DFT results

formula  symmetry  case  functional  remark  result
C54-titanium disilicide(001) surface  -  4.3 Å thick  GGA-PBEsol  -  mean density of states in a window of roughly ±0.2 eV centred on E$_F$ 0.782 states/eV per atom
Cu3 Sn1  P6$_3$/mmc  -  GGA-PBEsol  -  mean density of states in a window of roughly ±0.2 eV centred on E$_F$ 0.267 states/eV per atom
L10-ordered MnGa(110) surface  -  15.1 Å thick  GGA-PBE  -  mean density of states in a window of roughly ±0.2 eV centred on E$_F$ 0.602 states/eV per atom; spin polarisation of the electronic states near the Fermi level -8.15 %; largest atomic spin magnetic moment 3.029 μ_B
η-AuSn4  Ccce  -  GGA-PBEsol  -  mean density of states in a window of roughly ±0.2 eV centred on E$_F$ 0.423 states/eV per atom
Ge1 Ni1 Si1  F$\bar{4}$3m  -  AM05  -  mean density of states in a window of roughly ±0.2 eV centred on E$_F$ 0.336 states/eV per atom; average band velocity magnitude at E$_F$ 7.794 10⁵ m/s
B27 titanium monosilicide(010) surface  -  5.5 Å thick  GGA-PBEsol  -  mean density of states in a window of roughly ±0.2 eV centred on E$_F$ 0.617 states/eV per atom
Hg3 Li1  P6$_3$/mmc  -  r²SCAN  -  mean density of states in a window of roughly ±0.2 eV centred on E$_F$ 0.282 states/eV per atom
fcc cobalt(111) surface  -  14.2 Å thick  DFT-LDA  -  mean density of states in a window of roughly ±0.2 eV centred on E$_F$ 1.167 states/eV per atom; spin polarisation of the electronic states near the Fermi level -71.00 %; largest atomic spin magnetic moment 1.727 μ_B
tetrataenite (NiFe)  -  (110) slab, 8.9 Å thick  GGA-PBE  doubtful: the k-mesh, or the interpolation on it, may be too coarse  mean density of states in a window of roughly ±0.2 eV centred on E$_F$ 0.854 states/eV per atom; spin polarisation of the electronic states near the Fermi level -70.40 %
ErAs  Fm-3m  (110) surface, 4.0 Å film  GGA-PBEsol  not the ground state; doubtful  mean density of states in a window of roughly ±0.2 eV centred on E$_F$ 2.253 states/eV per atom; spin polarisation of the electronic states near the Fermi level -74.20 %
fcc copper(001) surface  -  14.3 Å thick  WC  -  mean density of states in a window of roughly ±0.2 eV centred on E$_F$ 0.320 states/eV per atom
TiNbGeSi3  C2  (100) surface, 4.2 Å film  GGA-PBE  -  mean density of states in a window of roughly ±0.2 eV centred on E$_F$ 0.482 states/eV per atom
La1 Ni2 Si1(11$\bar{2}$0) surface  R$\bar{3}$m  4.0 Å thick  GGA-PBEsol  -  mean density of states in a window of roughly ±0.2 eV centred on E$_F$ 0.957 states/eV per atom
rock-salt TiC  Fm-3m  (001) surface, 8.6 Å film  r²SCAN  -  mean density of states in a window of roughly ±0.2 eV centred on E$_F$ 0.161 states/eV per atom
potassium (K)  -  (0001) thin film, roughly 8 Å in thickness, outermost K sites occupied by Rb  PBE+D3(BJ)  -  mean density of states in a window of roughly ±0.2 eV centred on E$_F$ 0.779 states/eV per atom
Al1 Mg1 Pt2  -  (001) thin film, about 10 Å thick, orientation given in the ordered crystal's axes, with cadmium in place of the outermost magnesium  r²SCAN  doubtful  mean density of states in a window of roughly ±0.2 eV centred on E$_F$ 0.382 states/eV per atom
hexagonal tungsten mononitride(11$\bar{2}$0) surface  P$\bar{6}$m2  5.7 Å thick  rev-vdW-DF2  -  mean density of states in a window of roughly ±0.2 eV centred on E$_F$ 0.338 states/eV per atom
Al1 Cu1(10$\bar{1}$0) surface  R$\bar{3}$m  6.4 Å thick  GGA-PBEsol  -  mean density of states in a window of roughly ±0.2 eV centred on E$_F$ 0.321 states/eV per atom
Fe1 La1 Si1(100) surface  P4/nmm  8.1 Å thick  r²SCAN  doubtful  mean density of states in a window of roughly ±0.2 eV centred on E$_F$ 0.974 states/eV per atom
CuGaS2  P3m1  -  GGA-PBE  -  mean density of states in a window of roughly ±0.2 eV centred on E$_F$ 0.132 states/eV per atom; average band velocity magnitude at E$_F$ 2.291 10⁵ m/s
Al5 Mg1  C2/m  -  r²SCAN  -  mean density of states in a window of roughly ±0.2 eV centred on E$_F$ 0.343 states/eV per atom
As1 Li1 Rh2(110) surface  Fm$\bar{3}$m  6.2 Å thick  GGA-PBEsol  -  mean density of states in a window of roughly ±0.2 eV centred on E$_F$ 0.432 states/eV per atom
Pt1 Sn2 Zn1  P$\bar{3}$m1  -  GGA-PBE  -  mean density of states in a window of roughly ±0.2 eV centred on E$_F$ 0.408 states/eV per atom; average band velocity magnitude at E$_F$ 8.589 10⁵ m/s; G$_H$ 21.09 GPa; Young's modulus (Voigt–Reuss–Hill average) 57.62 GPa; stiffness matrix element C11 92.27 GPa; stiffness matrix element C12 68.18 GPa
NiAs-type nickel antimonide(10$\bar{1}$0) surface  -  13.7 Å thick  GGA-PBE  -  mean density of states in a window of roughly ±0.2 eV centred on E$_F$ 0.640 states/eV per atom